Bi2Ge3O9 (P63/m), S substituting for O (next to 1 Ge), 1 in 18
functional: r2SCAN meta-GGA
lattice constant a: 7.095 Å
lattice constant c: 10.11 Å
mean distance from the doped site to its nearest neighbour: 2.154 Å
change in volume per atom: 4.181 %

Ca2RuAgO6 (R3), Sr substituting for Ca (site 1 of 2), 1 in 14
functional: DFT-LDA
remark: doubtful: it includes the strain energy of another functional's geometry
substitution energy: 0.26 eV

Nb-Mo-Co-Al compound NbMoCo5Al (Amm2, no. 38)
functional: r2SCAN meta-GGA
density of states within about 0.4 eV of the Fermi level: 0.818 states/eV per atom

Nb-Pt-Ga compound NbPt6Ga (P4/mmm, no. 123), neutral Pt vacancy defect (Vac(Pt)) (next to 4 Ga and 8 Pt), 32-atom host supercell, chemical potentials taken from the elemental phases
functional: HSE06 hybrid DFT
remark: doubtful: it includes the strain energy of another functional's geometry
defect formation energy: 1.49 eV